{"formula": "beta-Ga2O3", "sg": "C2/m", "case": "N on O's site next to a vacancy of O, on the O site with 3 Ga neighbours at a mean 1.91 Å and the O site with 4 Ga neighbours at a mean 2.01 Å, net spin 0 μB at charge +1 and 1 μB at charge 0, in a metastable form at charge +1", "xc": "HISS", "remark": "one charge is never the lowest (negative U); one vibration describes it poorly; from an extrapolated curve; such values missed their lab check", "Huang Rhys factor (charge 0, from the geometry of charge +1)": 96}
{"formula": "zinc-blende ZnS(110) with 1 ML of H2S (one per surface Zn), one-third dissociated into SH and H", "case": "band of the Mo-O stretch of O bonded to Mo (the lower in wavenumber of 2 such; one mode per cell) at the reacting site after the step S-H* + MoO2Cl2 → S-MoO2Cl* + HCl, 1.2 nm² cell", "xc": "rev-vdW-DF2", "remark": "the product may have lower forms", "mean length of the stretching bonds [Å]": 1.722}
{"formula": "TiN", "sg": "Fm-3m", "case": "free-standing 1.06 nm thick (100) film, 5 atomic layers, with 5.6 F atoms/nm² adsorbed in an ordered layer on the top face, 300 K, current along [001]", "xc": "r2SCAN meta-GGA", "remark": "not checked against measurements", "ballistic conductance per width [G₀/nm]": 13.7, "ballistic conductance per cross-sectional area [×10¹⁵ S/m²]": 1.00, "ratio to the bulk's ballistic conductance per area": 0.893, "ratio to the bulk's conductivity (at the same constant relaxation time)": 0.785, "ratio to the clean film's ballistic conductance (along the same crystal direction)": 0.852}
{"formula": "pristine Mo(110)", "case": "O atom (bonded to C and Hf, and to Mo of the surface; one of 3 alike) of intact adsorbed Hf(OEt)4, coverage 0.65 per nm²", "xc": "RPBE ΔSCF on r2SCAN+rVV10 geometries", "remark": "its lab check passed, but had no case like this", "core-level O 1s binding energy (from the Fermi level, calibrated to one measured line) [eV]": 531.44}
{"formula": "bare HfN(100) slab", "case": "recoil ejection of Hf from the surface, kick along the outward normal to the Hf atom, which has 5 Hf-N bonds to the surface and lies 0.14 Å below the highest atom, 0.82 nm² cell at 0 K, one trajectory after a recoil of 10.5 eV", "xc": "r2SCAN molecular dynamics", "force pulling the Hf back (at 16.08 fs) [eV/Å]": 2.19, "force pulling the Hf back (at 32.89 fs) [eV/Å]": 4.30, "force pulling the Hf back (at 49.74 fs) [eV/Å]": 5.72, "force pulling the Hf back (at 72.19 fs) [eV/Å]": 3.49, "force pulling the Hf back (at 103.07 fs) [eV/Å]": 1.46, "force pulling the Hf back (at 136.75 fs) [eV/Å]": 1.26}
{"formula": "interstitial O near the SiO2/Si(111) interface", "case": "0.7 Å into the Si from interface 1, bonded to 2 Si at charge 0, bonded to 2 Si at charge -2", "xc": "r2SCAN meta-GGA", "remark": "one site in one model; one charge is only metastable; its rebonding leaves an atom further out short of a bond; the same calculation in HSE06 missed its lab check", "transition level above valence band of Si (0/-1) [eV]": 3.19, "transition level above valence band of Si (0/-2) [eV]": 2.15, "transition level above valence band of Si (-1/-2) [eV]": 1.11}
{"formula": "the reaction MoF6(g) + 21/2 SiH2I2(g) → MoSi2(s) + 3/2 SiF4(g) + 7 SiHI3(g) + 7 H2(g)", "xc": "RPBE//rev-vdW-DF2", "remark": "this method missed its lab check, putting depositions too far uphill", "electronic reaction energy [eV]": -6.98, "reaction free energy with each gas at 1 bar (200 °C) [eV]": -8.62, "reaction free energy with each gas at 1 bar (300 °C) [eV]": -8.92, "reaction free energy with each gas at 1 bar (400 °C) [eV]": -9.25}
{"formula": "third transition state in the aqueous cleavage of the Si-Si bond of Si(NH2)3-SiH3 (a cluster model of silicon-rich nitride) by OH⁻", "case": "3 further explicit waters, etchant at 1 mol/L, associative path; at this point: H transfer", "xc": "B3LYP-D4/C-PCM", "Si-Si distance (bond to the leaving group) [Å]": 4.178, "magnitude of the imaginary frequency [cm-1]": 1157}
{"formula": "a-In–Ga–Zn–O with cation ratio In:Ga:Zn = 1:3:2", "case": "Ga atom (bonded to 4 O at 1.83 to 1.89 Å) (the higher in coupling of 2 such), defect-free, quenched sample 8", "xc": "HSE06 on r2SCAN geometries", "remark": "such values missed their lab check; a learned potential made the glass", "quadrupole coupling C_Q of ⁷¹Ga [MHz]": 13.7}
{"formula": "amorphous HfO2 film on amorphous SiO2", "case": "O atom (bonded to 3 Hf at 2.00 to 2.29 Å; 2.4 Å from the defect's centre; 1.7 Å into the amorphous HfO2 from the interface) at interstitial H (charge -1; 0.4 Å into the amorphous SiO2 from the interface) in a stack", "xc": "HSE06 ΔSCF", "remark": "atoms' shifts narrowly missed their lab check; one small model of the interface; includes a wider rearrangement of the stack; not converged with the cell's size", "core-level O 1s binding-energy shift (relative to the mean line inside the amorphous HfO2 without the defect) [eV]": -0.80}
{"formula": "amorphous InGaZnO4 surface with 6.9 OH groups per nm²", "case": "band of the antisymmetric Mo-O stretch of O bonded to Ga and Mo (mixed with the Ga-O stretch of O bonded to Ga and Mo; one mode per cell) at the reacting site after the step O-H* + O-MoO2Cl* → (O)2MoO2* + HCl (earlier: MoO2Cl2 binds at O-H and loses Cl as HCl), 1.2 nm² cell", "xc": "DFT (PBEsol)", "remark": "one small patch, and a learned potential made the glass; the product may have lower forms", "mean length of the stretching bonds [Å]": 1.848}
{"formula": "Au atom occupying an Ta site in amorphous TaB2", "case": "mean over sites", "xc": "RPBE on r2SCAN geometries", "remark": "not checked against measurements; a learned potential made the glass; some hops differ from the host atom's; only 2 sites gave a value; sites were chosen for an easy hop of the host's atom", "binding energy to a neighbouring Ta vacancy (positive if they attract) [eV]": 0.36}
{"formula": "4H-SiC", "sg": "P6_3mc", "case": "C_i-O_i, net spin 0 μB at charge +2 and 1 μB at charge +1", "xc": "r2SCAN meta-GGA", "mass-weighted displacement ΔQ between the charge states (+2/+1) [amu^½ Å]": 0.71, "largest displacement of an atom between the charge states (+2/+1) [Å]": 0.08}
{"formula": "monoclinic ZrO2", "sg": "P2_1/c", "case": "F_O-F_i, charge +1, spin 1/2, on the O site with 3 Zr at a mean 2.09 Å, about C1 symmetry, nucleus: Zr with 7 O at 2.06 to 2.27 Å, 2.16 Å from the atom with the most spin", "xc": "DD-PBE0 on HSE06 geometries", "remark": "the isotropic part lacks core polarization", "axial ⁹¹Zr hyperfine coupling b (A∥ = a + 2b) [MHz]": -0.53}
{"formula": "alpha-Al2O3", "sg": "R-3c", "case": "Y on Al's site next to Y on Al's site, charge +1, spin 1/2, about C1 symmetry, nucleus: Y with 9 O at 2.03 to 2.88 Å, part of the defect, 2.51 Å from the atom with the most spin", "xc": "HSE06 hybrid DFT", "net spin on the atom (in its Voronoi cell) [electrons]": -0.005, "net s spin on the atom (in its PAW sphere) [electrons]": -0.002, "net d spin on the atom (in its PAW sphere) [electrons]": -0.008, "net f spin on the atom (in its PAW sphere) [electrons]": 0.001}
{"formula": "aqueous AlCl2(H2O)-OAl(OH)2(H2O) + F⁻ reaction (Al–O cleavage, Al2O3 cluster model)", "case": "3 further explicit waters, etchant at 1 mol/L, a path on which the metal first binds the new group", "xc": "ωB97M-V/C-PCM//B3LYP-D4", "remark": "this method missed its lab check; includes the metal's uptake of water; the metal may hold too few waters; forms with a further bridge, which can be much lower, were left out", "Gibbs energy of the reactant complex relative to the separated reactants (25 °C) [kJ/mol]": -61.5, "Gibbs energy of the first transition state relative to the separated reactants (Al-F forms and H transfer, 25 °C) [kJ/mol]": -30.2, "Gibbs energy of the intermediate relative to the separated reactants (with the bond whole and a new group other than water on the metal, 25 °C) [kJ/mol]": -103.3, "Gibbs energy of the second transition state relative to the separated reactants (Al-O breaks, 25 °C) [kJ/mol]": -47.1, "Gibbs energy of the product complex relative to the separated reactants (25 °C) [kJ/mol]": -84.0}
{"formula": "wurtzite AlN", "sg": "P63mc", "case": "Hf on Al's site next to S on N's site, charge 0, spin 1, about C3v symmetry, nucleus: Al with 4 N at 1.84 to 1.91 Å, 3.2 Å from the atom with the most spin, mean of 6 alike", "xc": "DD-PBE0 on HSE06 geometries", "remark": "the isotropic part lacks core polarization", "isotropic ²⁷Al hyperfine coupling a [MHz]": 2.42, "axial ²⁷Al hyperfine coupling b (A∥ = a + 2b) [MHz]": -0.62}
{"formula": "clean bixbyite Y2O3(111)", "case": "reaction Y(CH3COO)* + CH3COOH(g) → Y(CH3COO)2* + H* (on O) at a top Y atom (originally bonded to 5 O), 1.94 nm² cell", "xc": "rev-vdW-DF2//r2SCAN+rVV10", "remark": "not checked against measurements; a state may be metastable", "reaction energy of the ligand's uptake [eV]": -1.82}
{"formula": "intermediate of the gas-phase ligand exchange Sc(Me-amd)Cp2 + SiH3N(CH3)2 → Sc(N(CH3)2)Cp2 + SiH3N(C(CH3)(NCH3))(CH3)", "case": "singlet, with both the old and the new bonds; Me-amd: N,N'-dimethylacetamidinate", "xc": "r2SCAN-D4//ωB97X-D3(BJ)", "remark": "not checked against measurements", "enthalpy at 298 K relative to the separated reactants [kJ/mol]": 30.3}
{"formula": "Ga3AlP4", "sg": "P-43m", "case": "H on P's site, an ordered alloy", "xc": "HSE06 hybrid DFT", "remark": "a charge may not be stable", "transition level above valence band (0/-1) [eV]": 1.73, "transition level below conduction band (0/-1) [eV]": 0.56, "transition level above valence band (-1/-2) [eV]": 1.80, "transition level below conduction band (-1/-2) [eV]": 0.49}
{"formula": "amorphous HfO2 with a surface OH density of 6.7 nm⁻²", "case": "Si atom (bonded to 2 H, and to 2 O and 2 Hf of the surface) of intact adsorbed SiH2, coverage 0.84 per nm²", "xc": "PBEsol ΔSCF on r2SCAN+rVV10 geometries", "remark": "not checked against measurements; one small patch, and a learned potential made the glass; at best metastable, as a reacted form is lower; a bond of the surface opens", "core-level Si 2p3/2 binding-energy shift (relative to Si bonded to 2 H in gaseous SiH2) [eV]": -3.38}
{"formula": "low-cristobalite SiO2(101) (single-silanol coverage: 4.9 nm⁻²)", "case": "band of the Mo-N stretch of NH bonded to Mo and N (one mode per cell) at the reacting site after the step O-MoCl4* + N2H4 → O-MoCl3(NHNH2)* + HCl (earlier: MoCl5 binds at O-H and loses Cl as HCl), 1.6 nm² cell", "xc": "DFT (PBEsol)", "remark": "such values missed their lab check in r2SCAN+rVV10; the product may have lower forms", "harmonic wavenumber [cm-1]": 574}
{"formula": "C on Ga's site with added H near the interface of Al2O3 on GaN(0001)", "case": "1.3 Å into the GaN from interface 1, the Ga face, (0001), of GaN against Al2O3", "xc": "HSE06 hybrid DFT", "remark": "one site in one model; the passivant doesn't stay bonded at the defect; its depth differs with its charge; not checked against measurements", "binding energy (positive if bound) relative to a free H atom (Fermi level at the VBM of GaN) [eV]": 4.91, "binding energy (positive if bound) relative to a free H atom (Fermi level at mid-gap of GaN) [eV]": 3.31}
{"formula": "gas-phase silylation Ni(acac)2 + SiH2Cl2 → Ni(SiHCl2)(acac) + Hacac", "case": "Hacac: acetylacetone (enol), acac: acetylacetonate", "xc": "r2SCAN-D4//ωB97X-D3(BJ)", "remark": "not checked against measurements; a ground state's spin is unsure; an atom bridges the metal and another atom in the product", "reaction enthalpy at 298 K [kJ/mol]": 102.8}
{"formula": "O vacancy with added N near the interface of SiO2 on the polar faces of 4H-SiC", "case": "0.7 Å into the amorphous SiO2 from interface 2, the C face, (000-1), of 4H-SiC against SiO2", "xc": "HISS", "remark": "one site in one model; the same calculation in HSE06 missed its lab check", "transition level above valence band of 4H-SiC (+1/0) [eV]": 0.88, "transition level above valence band of 4H-SiC (0/-1) [eV]": 2.42}
{"formula": "amorphous Si2N2O surface bearing 1.7 NH2 groups, 3.4 OH groups and 3.4 NH groups per square nanometer", "case": "etch step (*NH)2(*O)SiF + H2O(g) → (*NH)2SiF(OH) + *OH (H2O breaking the Si-O back bond), at the Si that starts bonded to F at 1.59, O at 1.64, N at 1.69 and N at 1.71 Å, whose 1.64 Å bond breaks, 1.18 nm² cell", "xc": "r2SCAN+rVV10", "remark": "its edge-sharing tetrahedra may be unusually reactive; one patch of a glass that a learned potential made; one site of one small amorphous model; the surface is metastable, as it has a lower form", "change in the cell's outward dipole (with the products adsorbed, from the surface before the step) [e Å]": -0.30}
{"formula": "N1 Zr1", "sg": "Fm-3m", "case": "Ar_i, Ar takes a site of N and pushes that atom out, under 1 bar of Ar, if no compound forms", "xc": "RPBE on rescaled r2SCAN geometries", "remark": "not checked against measurements; the small cell strains the interstitial, raising its energy", "log10 of the solubility in Ar atoms per host atom (100 °C)": -177.4, "log10 of the solubility in Ar atoms per host atom (400 °C)": -101.2, "log10 of the solubility in Ar atoms per host atom (800 °C)": -65.9}
{"formula": "a-In–Ga–Zn–O with cation ratio In:Ga:Zn = 5:1:3", "case": "O atom (bonded to 1 In, 1 Ga and 1 Zn; 3.04 Å from the defect) at an O vacancy (charge 0; the missing O was bonded to 4 In; nearest metals In at 1.8 Å, In at 1.9 Å, In at 1.9 Å, In at 3.6 Å and In at 3.7 Å)", "xc": "r2SCAN meta-GGA", "remark": "such values missed their lab check; a learned potential made the glass", "quadrupole coupling C_Q of ¹⁷O [MHz]": -4.85, "field-gradient asymmetry η": 0.83}
{"formula": "Al(C2H5)(acac) adsorbed on Al-terminated Ni2Al3(10-11)", "case": "acac: acetylacetonate", "xc": "r2SCAN+rVV10//rev-vdW-DF2", "remark": "the same calculation in rev-vdW-DF2 missed its lab check", "formation energy (against Al(s), CH4(g), H2O(g) and H2(g)) [eV]": 3.20}
{"formula": "Ru/Si-terminated CsCl-type RuSi(110) precovered with 12.3 F per nm², with Si2H6 adsorbed", "case": "0.97 nm² cell", "xc": "rev-vdW-DF2", "remark": "this method missed its lab check on clean surfaces; the surface itself rearranges; the layer rearranges into a lower form than its reference; an adsorbed state may be short-lived; it may split as it lands; an adsorbate has partly split; the layer has a lower arrangement that the search missed; may include a further rebuilding of the surface; it binds differently on the clean surface", "change in adsorption energy from the clean surface (positive if weaker) [eV]": 2.38}
{"formula": "β-Si3N4", "sg": "P6_3/m", "case": "C_Si-Hf_Si, net spin 1 μB at charge +1 and 0 μB at charge 0, in a metastable form at charge +1", "xc": "DD-r2SCAN", "remark": "such values missed their lab check", "effective phonon energy (charge +1, along the +1/0 configuration coordinate) [meV]": 32, "relaxation energy (charge 0, from the geometry of charge +1) [eV]": 1.01, "Huang Rhys factor (charge 0, from the geometry of charge +1)": 25, "effective phonon energy (charge 0, along the +1/0 configuration coordinate) [meV]": 35, "emission width at 0 K (electron capture at charge +1) [eV]": 0.55}
{"formula": "Al1 Rh1", "sg": "Pm-3m", "case": "Re_Rh, rich limits set by the pure elements or spontaneous vacancies, ignoring other compounds", "xc": "RPBE on r2SCAN geometries", "remark": "not checked against measurements", "solution energy (Rh-rich, Re from bulk Re) [eV]": 1.50, "solution energy (Al-rich, Re from bulk Re) [eV]": -0.09}